DFT results

DD-PBE0 on r2SCAN+rVV10 geometries predicts that rutile-structured TiO2 (I-4 structure, (001) layer retaining 50% of its full misfit strain on WO2) (remark: not checked against measurements) has a theoretical band gap of 3.3 eV.
HSE06 on r2SCAN+rVV10 geometries predicts that wurtzite Ga0.75Sc0.25N with Gd on 12.5% of the cation sites (stress-free, one quasi-random Ga30Sc12Gd6N48 cell, lowest unconstrained path found for polarization reversal in 48 formula units) (remark: 4f levels left out) has a theoretical band gap (at the transition state) of 3.0 eV.
hybrid DFT (HSE06) gives ZrO2:(Ca,Mo) in the polar Pca2₁ phase, on 3.12% and 3.12% of cation sites respectively (no applied stress, one SQS realization with cell contents Zr30CaMoO64) (remark: not checked against measurements) a theoretical band gap (counting any defect levels) of 3.5 eV.
HSE06 on r2SCAN+rVV10 geometries predicts that an antiparallel bilayer of WSe2 in AbA BaB stacking (stacking listed bottom to top, anions in uppercase) (remark: not checked against measurements) has a theoretical band gap of 1.9 eV.
HSE06 on r2SCAN+rVV10 geometries gives Si-substituted Pbca HfO2 (antipolar orthorhombic), Si/(all cations) = 6.25% (in-plane lattice fixed to the polar phase's (111) plane at +2% biaxial strain, most stable orientation of this phase, one Hf30Si2O64 special quasirandom structure) (remark: not checked against measurements) a theoretical band gap (counting any defect levels) of 5.5 eV.
DFT (PBEsol) gives charge-compensated Ba-doped tetragonal ZrO2 (P42/nmc) with Ba on 3.12% of cation sites and vacancies on 1.56% of O sites (in-plane lattice fixed to the polar phase's (001) plane at 0% biaxial strain, most stable orientation of this phase, one Zr31BaO63 special quasirandom structure) (remark: not checked against measurements; the tetragonal cell is distorted, and is tetragonal only on average; the atoms moved further after the cell was relaxed, which leaves some stress) a theoretical band gap (counting any defect levels) of 4.0 eV.
DFT (PBEsol) predicts that ZrO2 with the monoclinic P21/c structure and 6.25% cationic substitution by Si (in-plane lattice fixed to the polar phase's (001) plane at 0% biaxial strain, most stable orientation of this phase, one Zr30Si2O64 special quasirandom structure) (remark: not checked against measurements) has a theoretical band gap (counting any defect levels) of 3.8 eV.
HSE06 on r2SCAN+rVV10 geometries predicts that a vdW heterojunction of 1L PtS2 on 1L HfS2 with antiparallel AbC-BaC stacking order (stacking listed bottom to top, anions in uppercase, layers strained to a common in-plane lattice constant) (remark: not checked against measurements) has a theoretical band gap of 1.7 eV.
r2SCAN+rVV10 gives HfO2 with the monoclinic P21/c structure, Tb acceptors on 12.5% of the cation sublattice, O-site vacancies (3.12%) providing charge compensation (no applied stress, one SQS realization with cell contents Hf28Tb4O62) (remark: not checked against measurements; 4f levels left out) a theoretical band gap (counting any defect levels) of 4.2 eV.
DFT (LDA) predicts that a periodic (100) heterostructure of rutile-structured TiO2 and HfO2 (alternating 2 and 2 cation planes, zero stress, space group Pc) (remark: not checked against measurements) has a theoretical band gap of 2.3 eV.
DFT (PBEsol) predicts that rutile-structured TiO2 ((100) film at +3% biaxial strain, space group Pnn2) (remark: not checked against measurements) has a theoretical band gap of 2.0 eV.
DFT (r2SCAN) gives layered hexagonal (held flat) GaN with Mg on 16.7% of the cation sites and Nb on 8.33% of the cation sites (stress-free, one quasi-random Ga36Mg8Nb4N48 cell) (remark: the same calculation in HSE06 missed its lab check) a theoretical band gap (counting any defect levels) of 1.1 eV.
DFT (LDA) predicts that tetragonal Hf0.5Zr0.5O2 (P42/nmc) whose cation sites are 6.25% Y and 6.25% Ga and whose O sites are 3.12% vacant for charge compensation (no applied stress, one SQS realization with cell contents Hf14Zr14Y2Ga2O62) (remark: not checked against measurements) has a theoretical band gap (counting any defect levels) of 4.0 eV.
r2SCAN+rVV10//rev-vdW-DF2 gives nickel trifluoride [R-3] (remark: open d shells are described poorly without a U; on a k-mesh that can miss the band edges) a theoretical band gap of 0.4 eV.
HSE06 on r2SCAN+rVV10 geometries gives layered hexagonal (held flat) AlN with Zn on 4.17% of the cation sites and V on 2.08% of the cation sites (stress-free, one quasi-random Al45Zn2VN48 cell) (remark: this method missed its lab check) a theoretical band gap (counting any defect levels) of 1.7 eV.
r2SCAN+rVV10 gives polar orthorhombic (Pca21) ZrO2 with Ga on 12.5% of the cation sites and compensating vacancies on 3.12% of the O sites ((111) film at +2% biaxial strain, one quasi-random Zr28Ga4O62 cell) (remark: not checked against measurements; the polar phase is strongly distorted) a theoretical band gap (counting any defect levels) of 4.0 eV.